Computed values

the reactant complex of the gas-phase reaction Ru(acac)2(CO) + cyclo[NHSiH2NHSiH2] → RuH(cyclo[NSiH2NHSiH2])(acac)2(CO), singlet; second reactant: a molecular model of a silazane ring of two Si; surface modeled: silicon nitride; acac: acetylacetonate / r2SCAN-D4//ωB97X-D3(BJ) (remark: not checked against measurements; a structure keeps a stray imaginary mode) / H − H(separated reactants) at 298 K: -113.0 kJ/mol
Ta(CH3)Cl4···In(CH3)2Cl product complex formed by gas-phase ligand exchange between TaCl5 and In(CH3)3, singlet state / PBE0-D3(BJ)//ωB97X-D3(BJ) (remark: not checked against measurements) / H − H(separated reactants) at 298 K: -111.3 kJ/mol